First-principles data

We ran r²SCAN+rVV10 on the (0001) surface of BiCuTeSe (P6_3mc, hexagonal) and found that its surface energy γ is 0.26 J m⁻².
We ran r²SCAN+rVV10 on the (0001) surface of BaInGeH (P3m1, trigonal) and found that its surface energy γ is 0.39 J m⁻².
We ran r²SCAN+rVV10 on Nb2Mo2O11 (C2/m, monoclinic) and found that its theoretical density is 4.70 g/cm3, its signed distance to the hull of all other phases (positive above) is 32 meV/atom and its cohesion energy is 6.24 eV/atom.
When H–Si–Si(CH2)–H dimers is calculated with PBE, the energy cost of strain and steric crowding is 1.19 eV per dimer and the ionization energy (IE) is 4.52 eV.
We ran VASP (LDA) on diffused Ge junction (initial layer: 60 nm, Ga 2×10²⁰/cm³, substrate doping: As 1×10¹⁶/cm³, anneal: 0.2 s at 750 °C) and found that its surface concentration of electrically active dopant is 19.8 10¹⁹ cm⁻³.
We ran DD-RSH-CAM with spin-orbit coupling on Al2TeO6 (P4_2/mnm, tetragonal) and found that its calculated band gap is 6.06 eV.
When AcAlSi (P-6m2) is calculated with r2SCAN, the heat of formation is -0.65 eV/atom.
When the (210) surface of Ba2PdAu (P2_1/m, monoclinic) is calculated with r2SCAN, the work function Φ is 2.35 eV.
We ran r2SCAN on CaLu2Cu3Si3 (P-6m2, hexagonal) and found that its volume per atom is 18.2 A^3/atom.
We ran optB86b-vdW on PbTaF9 (C2/c, monoclinic) and found that its total magnetic moment per atom is 0.00 μB per atom.
When the (010) surface of WO3 (Pnma, orthorhombic) is calculated with band alignment in G0W0 (on r²SCAN's bands), the G0W0 ionization potential is 9.85 eV and the electron affinity χ of the lowest-energy surface from G_0W_0 is 7.06 eV. When WO3 (P21/c) is measured, the electron affinity is 6.4 eV.
When CaCuP (P6_3/mmc, hexagonal) is calculated with r²SCAN+rVV10, the theoretical density is 4.11 g/cm3, the signed distance to the hull of all other phases (positive above) is -125 meV/atom, the cohesion energy is 4.30 eV/atom and the N(EF) is 0.04 per eV per atom.
When MoS2: monolayer MoS2 with 2 O and 1 H added, and 1 Mo removed, structure 965eb0 is calculated with our DFT code (PBEsol), the energy relative to the starting structure is -4.37 eV.
We ran PBEsol on Li2MoO4 (P2_1/c, monoclinic) and found that its calculated band gap is 4.33 eV.
When the (110) surface of RhPdAl2 (Fm-3m) is calculated with learned potential, on a structure that it relaxed and DFT didn't, the MLIP adsorption energy of C (MLIP-relaxed structure, no DFT relaxation) is 3.19 eV, the CH3 adsorption energy E_ads by machine-learned force field (MLFF-optimised geometry, not re-optimised with DFT) is 0.89 eV and the MLIP adsorption energy of C relative to that of CH3 (MLIP-relaxed structure, no DFT relaxation) is 2.30 eV.
We ran r2SCAN on the (01-12) surface of delafossite CuTaN2 (R-3m, rhombohedral) and found that its ionisation energy is 5.00 eV.
When MgCoAlO4 (Imma, orthorhombic) is calculated with r2SCAN, the heat of formation is -2.55 eV/atom.
We ran r²SCAN+rVV10 on K2Li3YO4 (P-1, triclinic) and found that its calculated band gap is 4.07 eV.
When TbNi2B2C (I4/mmm, tetragonal) is calculated with r2SCAN (remark: 4f levels left out), the calculated band gap is 0.00 eV.
We ran r²SCAN+rVV10 on CsLi2Cl3 (I4/mmm) and found that its theoretical density is 2.98 g/cm3, its signed distance to the hull of all other phases (positive above) is 4 meV/atom and its cohesion energy is 3.52 eV/atom.
When KNbB2O6 (Cc, monoclinic) is calculated with HSE06, the calculated band gap is 4.98 eV.
When Nd3Lu4Mg13 (R3m) is calculated with r2SCAN, the theoretical density is 4.70 g/cm3, the signed distance to the hull of all other phases (positive above) is 8 meV/atom and the N(EF) is 0.60 per eV per atom.
When AcBeGe (I4_1md, tetragonal) is calculated with r2SCAN, the volume per atom is 22.9 A^3/atom.
When SrCeCu2O4 (C2/c) is calculated with HSE06, the calculated band gap is 2.71 eV.